DFT results

4H-SiC, Fe interstitial (Fe_i), 4H, q = 0, S = 1, approx. C3v by DFT-HSE06 → summed spin population Σρ(C) 0.31 electrons, summed spin population Σρ(Fe) 1.68 electrons, summed spin population Σρ(Si) 0.01 electrons